DFT results

compound & system & method & remark & result \\
\hline
Zr at the (112̄3)[11̄00] symmetric tilt grain boundary of hcp Ru & solute swapped for a Ru atom 0.6 Å from the plane of the boundary, one per 0.83 nm² of boundary area & r2SCAN meta-GGA & this method missed its lab check & segregation energy from a substitutional site in bulk Ru (negative if bound) -1.12 eV \\
interfacial P in the Ru(0001)/two-layer graphene coincidence supercell & solute replacing Ru at its most open site, area per solute 0.82 nm², 13:16 surface unit-cell matching, misorientation 13.9°, graphene ε = -1% / -1% & r2SCAN+rVV10 & not checked against measurements; an idealized interface, with no sites tried inside the graphene & segregation energy from a substitutional site in bulk Ru (negative if bound) -1.89 eV \\
Mn at the Ru/Ti coincidence interface (Ru(0001) ∥ Ti(0001)) & 1 solute per 1.01 nm², 16:13 surface unit cell match, twist angle 13.9°, Ti strain 2.2% and 2.2% & RPBE & not checked against measurements; an idealized interface, with no sites tried inside the Ti & segregation energy from a substitutional site in bulk Ru (negative if bound) (most stable site) -0.11 eV \\
Ni at the coincidence interface of Ru(0001) with N-terminated TiN(111) & one solute atom per 1.01 nm², matched at 16:13 surface cells, rotated by 13.9°, TiN strained by 0.3% and 0.3% & RPBE & not checked against measurements; an idealized interface, with no sites tried inside the TiN & segregation energy from a substitutional site in bulk Ru (negative if bound) (most stable site) -0.47 eV \\
interfacial Sn in the Ru(0001)/bcc-Ta(110) coincidence-lattice supercell & 1 solute per 0.76 nm², 6:5 surface unit cell match, twist angle 19.5°, Ta strain 0.2% and -1.8% & RPBE & not checked against measurements; an idealized interface, with no sites tried inside the Ta & segregation energy from a substitutional site in bulk Ru (negative if bound) (most stable site) -0.36 eV \\